| Compound | Symmetry | Method | Position of the reflectivity dip [nm] | Reflectivity at the dip wavelength [%] |
|---|---|---|---|---|
| K2Mg5Sn3 | I4/mmm, #139 | r²SCAN | 460 | 53 |
| Sc4Rh2Cu | R-3m, #166 | r²SCAN | 440 | 36 |